Formula & Symmetry & Theory & Remark & Formation energy [eV/atom] \\
\hline
In$_6$As & R$\bar{3}$m & r2SCAN+SOC & doubtful: it includes the strain energy of another functional's geometry & 0.05 \\
V$_2$Mo$_{11}$Co$_{13}$ & R$\bar{3}$m & PBE & - & -0.04 \\